DFT results

CoZr$_3$ (Cmcm) / PBEsol+DMFT at 600 K with a fixed double counting, paramagnetic / DMFT bandgap E$_g$ in the PM phase 0.0 eV / correlation-induced mass enhancement calculated with DMFT 1.07 / Sommerfeld parameter γ per f.u. in dynamical mean-field theory (DMFT) 12.8 mJ/(mol K²) / DMFT local moment μ$_{loc}$ (instantaneous) 1.435 μ_B / long-time local moment from DMFT 0.13 μ_B
CoTiSi (P$\bar{6}$2m) / r2SCAN meta-GGA / maximum local magnetic moment 0.92 μ_B / J$_s$ 0.00 T / absolute spin polarisation at the Fermi level 0.00 % / energy of the lowest non-ferromagnetic order relative to the ferromagnetic state -30 meV per magnetic atom